Simulation summary

According to r2SCAN with spin–orbit coupling, BiPdSbO6 (space group P-31c) (remark: The undoped crystal's own electrons and holes change the coefficient by 10 μV/K or more up to 10¹⁸ per cm³ at 900 K, and the second set's often at heavier doping and lower temperature too. Those values hang on the gap, and on giving electrons and holes the same relaxation time. r2SCAN usually makes a gap too narrow. HSE06 gives these bands a gap of 2.10 eV) has an intrinsic σ/τ along the a axis at 900 K of 0.0032 ×10¹⁸ per Ω m s and a ratio of c-axis electrical conductivity to relaxation time at 900 K without doping of 0.0062 ×10¹⁸ per Ω m s.
At the r2SCAN+U level, Ti2MnSr3O9 (space group P-3m1) shows a u_rms,∥c(Sr, 298 K) of 0.077 angstrom, a root mean square atomic displacement (Sr, ⊥ c, 298 K) of 0.077 angstrom, a u_rms,∥c(Mn, 298 K) of 0.050 angstrom, a root mean square atomic displacement (Mn, ⊥ c, 298 K) of 0.049 angstrom, a u_rms,∥c(Ti, 298 K) of 0.058 angstrom and a root mean square atomic displacement (Ti, ⊥ c, 298 K) of 0.058 angstrom.